Within GGA-PBE, Ni6InSnBiSb (#25) (remark: doubtful: it includes the strain energy of another functional's geometry) is found to have an energy relative to the composition-weighted average of Ni6In2BiSb and Ni6Sn2BiSb in their Pmm2 forms of -3.897 meV/atom.